DFT results

At the harmonic transition-state theory on rev-vdW-DF2 level, cyclo[C(C(CH3)2)CHCHC(CH3)CHCH](ads) + O(ads) → cyclo[C(C(CH2)(CH3))CHCHC(CH3)CHCH](ads) + OH(ads) on Ru(10-11) (remark: this method missed its lab check on barriers) shows a log10 of the forward rate constant in s⁻¹ (200 °C, per site at unit coverages) of 1.5, a log10 of the forward rate constant in s⁻¹ (300 °C, per site at unit coverages) of 3.4, a log10 of the forward rate constant in s⁻¹ (400 °C, per site at unit coverages) of 4.7 and a log10 of the backward rate constant in s⁻¹ (300 °C, per site at unit coverages) of 2.8.
According to harmonic transition-state theory on r²SCAN+rVV10//rev-vdW-DF2, the reaction SiICH2CHCH2* → CH2CHCH2* + SiI* on Si-terminated IrSi(011) (axes b < a < c) (remark: the same calculation in rev-vdW-DF2 missed its lab check on barriers) has a log10 of the forward rate constant in s⁻¹ (200 °C) of 0.3, a log10 of the forward rate constant in s⁻¹ (300 °C) of 2.6 and a log10 of the forward rate constant in s⁻¹ (400 °C) of 4.3.
According to harmonic transition-state theory on optB88-vdW//rev-vdW-DF2, the surface reaction SiHF(ads) → SiF(ads) + H(ads) on C49-TiSi2(021) with Si termination (lattice parameters a < c < b) (remark: the same calculation in rev-vdW-DF2 missed its lab check on barriers) has a log10 of the forward rate constant in s⁻¹ (200 °C) of 9.8, a log10 of the forward rate constant in s⁻¹ (300 °C) of 10.4, a log10 of the forward rate constant in s⁻¹ (400 °C) of 10.8 and a log10 of the backward rate constant in s⁻¹ (300 °C, per site at unit coverages) of 6.9.
At the harmonic transition-state theory on optB88-vdW//rev-vdW-DF2 level, the reaction Rh(CF3C(O)CC(CF3)O)* → Rh* + CF3C(O)CC(CF3)O* on Rh(211) (remark: the same calculation in rev-vdW-DF2 missed its lab check on barriers; an earlier saddle may be higher) shows a log10 of the forward rate constant in s⁻¹ (200 °C) of 6.8, a log10 of the forward rate constant in s⁻¹ (300 °C) of 7.9, a log10 of the forward rate constant in s⁻¹ (400 °C) of 8.6 and a log10 of the backward rate constant in s⁻¹ (300 °C, per site at unit coverages) of 11.9.
At the harmonic transition-state theory on r²SCAN+rVV10//rev-vdW-DF2 level, the reaction Mo(N(CH3)2)4* → Mo(N(CH3)2)3* + N(CH3)2* on Mo(110) precovered with 1.7 N(CH3)2 per nm² (cell cross-section 1.75 nm^2) (remark: the same calculation in rev-vdW-DF2 missed its lab check on clean surfaces' barriers; may be too fast, as any rise to the separated fragments isn't counted) shows a log10 of the forward rate constant in s⁻¹ (200 °C) of 12.3, a log10 of the forward rate constant in s⁻¹ (300 °C) of 12.4, a log10 of the forward rate constant in s⁻¹ (400 °C) of 12.5 and a log10 of the reaction probability per collision from the gas (300 °C, if the layer doesn't block it) of 0.0.
According to harmonic transition-state theory on optB88-vdW//rev-vdW-DF2, the reaction Ti(NH3)CpCl2* → TiCpCl2* + NH3* on N/Ti-terminated TiN(100) (remark: the same calculation in rev-vdW-DF2 missed its lab check on barriers) has a log10 of the forward rate constant in s⁻¹ (200 °C) of 12.5, a log10 of the forward rate constant in s⁻¹ (300 °C) of 12.6, a log10 of the forward rate constant in s⁻¹ (400 °C) of 12.6 and a log10 of the backward rate constant in s⁻¹ (300 °C, per site at unit coverages) of 4.3.
At the harmonic transition-state theory on RPBE//rev-vdW-DF2 level, CH3CHCHN(CH2)CH2_ads → CH2CHCHN(CH2)CH2_ads + H_ads on silicon-terminated NiSi2(111) shows a log10 of the forward rate constant in s⁻¹ (200 °C) of 2.2, a log10 of the forward rate constant in s⁻¹ (300 °C) of 4.1, a log10 of the forward rate constant in s⁻¹ (400 °C) of 5.4 and a log10 of the backward rate constant in s⁻¹ (300 °C, per site at unit coverages) of 9.5.
According to harmonic transition-state theory on rev-vdW-DF2, the reaction Sc(Cp)* → Sc(cyclo[CCHCHCHCH])* + H* on Al/Sc-terminated Al3Sc(111) precovered with 13.8 Al per nm² (cell cross-section 1.16 nm^2) (remark: this method missed its lab check on clean surfaces' barriers) has a log10 of the forward rate constant in s⁻¹ (200 °C) of -3.0, a log10 of the forward rate constant in s⁻¹ (300 °C) of -0.3 and a log10 of the forward rate constant in s⁻¹ (400 °C) of 1.6.
According to harmonic transition-state theory on optB88-vdW//rev-vdW-DF2, acac ligand loss from Al(acac)Cl* to form AlCl* + acac* on the Al/Co-terminated (110) surface of CoAl (acac: acetylacetonate) (remark: the same calculation in rev-vdW-DF2 missed its lab check on barriers; the program warned about an electronic state; DFT didn't follow the whole path) has a log10 of the forward rate constant in s⁻¹ (200 °C) of 4.6, a log10 of the forward rate constant in s⁻¹ (300 °C) of 6.2 and a log10 of the forward rate constant in s⁻¹ (400 °C) of 7.3.
According to harmonic transition-state theory on r²SCAN+rVV10//rev-vdW-DF2, CO2_ads → CO_ads + O_ads on silicon-terminated TaSi2(10-12) (remark: the same calculation in rev-vdW-DF2 missed its lab check on barriers; the surface itself rearranges) has a log10 of the forward rate constant in s⁻¹ (200 °C) of 7.8, a log10 of the forward rate constant in s⁻¹ (300 °C) of 9.0, a log10 of the forward rate constant in s⁻¹ (400 °C) of 9.8 and a log10 of the backward rate constant in s⁻¹ (300 °C, per site at unit coverages) of -5.3.
According to harmonic transition-state theory on RPBE//rev-vdW-DF2, the formation of cyclo[CH(Si)CHCHCHCH]* and Cl* from cyclo[CH(SiCl)CHCHCHCH]* on the Si termination of tetragonal MoSi2(112) (remark: the surface itself rearranges) has a log10 of the forward rate constant in s⁻¹ (200 °C) of 8.3, a log10 of the forward rate constant in s⁻¹ (300 °C) of 9.2, a log10 of the forward rate constant in s⁻¹ (400 °C) of 9.9 and a log10 of the backward rate constant in s⁻¹ (300 °C, per site at unit coverages) of 4.5.
At the harmonic transition-state theory on RPBE//rev-vdW-DF2 level, conversion of surface-bound cyclo[C(CHCH2)CHCHCHCH] to cyclo[C(CHCH)CHCHCHCH] by O adatoms, with OH* as co-product, on Ni(111) shows a log10 of the forward rate constant in s⁻¹ (200 °C, per site at unit coverages) of 0.8, a log10 of the forward rate constant in s⁻¹ (300 °C, per site at unit coverages) of 3.0, a log10 of the forward rate constant in s⁻¹ (400 °C, per site at unit coverages) of 4.5 and a log10 of the backward rate constant in s⁻¹ (300 °C, per site at unit coverages) of 5.1.
At the harmonic transition-state theory on RPBE//rev-vdW-DF2 level, AlH(acac)* → AlH* + acac* on Cu(111) (acac: acetylacetonate) shows a log10 of the forward rate constant in s⁻¹ (200 °C) of -11.9, a log10 of the forward rate constant in s⁻¹ (300 °C) of -7.4, a log10 of the forward rate constant in s⁻¹ (400 °C) of -4.3 and a log10 of the backward rate constant in s⁻¹ (300 °C, per site at unit coverages) of 11.6.
According to harmonic transition-state theory on RPBE//rev-vdW-DF2, SiH3N(CH3)2_ads → SiH2N(CH3)2_ads + H_ads on silicon-terminated Mo5Si3(110) (remark: no saddle was found on the path) has a log10 of the forward rate constant in s⁻¹ (200 °C) of 13.0, a log10 of the forward rate constant in s⁻¹ (300 °C) of 13.1, a log10 of the forward rate constant in s⁻¹ (400 °C) of 13.1, a log10 of the backward rate constant in s⁻¹ (300 °C, per site at unit coverages) of 6.9 and a log10 of the reaction probability per collision from the gas (300 °C) of -0.3.
According to harmonic transition-state theory on RPBE//rev-vdW-DF2, the reaction Cu(hfac)2* → Cu(hfac)* + hfac* on Al-terminated θ-CuAl2(001) (hfac: hexafluoroacetylacetonate) (remark: it probably has a faster way to split) has a log10 of the forward rate constant in s⁻¹ (200 °C) of 9.2, a log10 of the forward rate constant in s⁻¹ (300 °C) of 9.7, a log10 of the forward rate constant in s⁻¹ (400 °C) of 10.1 and a log10 of the reaction probability per collision from the gas (300 °C) of 0.0.
At the harmonic transition-state theory on RPBE//rev-vdW-DF2 level, the surface dissociation step SiF3* + * → SiF2* + F* on Ni/Si-terminated NiSi(111) shows a log10 of the forward rate constant in s⁻¹ (200 °C) of 3.6, a log10 of the forward rate constant in s⁻¹ (300 °C) of 5.1, a log10 of the forward rate constant in s⁻¹ (400 °C) of 6.2 and a log10 of the backward rate constant in s⁻¹ (300 °C, per site at unit coverages) of 3.2.